Simulation summary

We ran transition-state theory on HSE06-D3(BJ)//r2SCAN+rVV10 on the reaction O-H* + Mo(NMe2)4 → O-Mo(NMe2)3* + HNMe2 (Mo(NMe2)4 = tetrakis(dimethylamido)molybdenum) at a full inhibitor layer of (dimethylamino)trimethylsilane (bound by SiMe3(NMe2) + H* → SiC3H9* + C2H7N; 2.8 per nm²) on non-crystalline SiO₂ with 4.1 surface OH groups per square nanometer (1.45 nm² supercell, gas pressure 10 Pa) (remark: not checked against measurements; from a constrained structure, not a true saddle; one patch of a glass that a learned potential made; the slab has a lower form; with estimated vibrations) and found that its Arrhenius activation energy Ea with the adsorbed state as initial state, T = 250 °C is 2.69 eV, its log10 of the rate constant from the adsorbed state in s⁻¹ at 250 °C is -16.1, its common logarithm of the rate coefficient for the reverse process (per second) at 250 °C is 6.5 and its log10 of the reactive sticking coefficient at 250 °C is -30.2.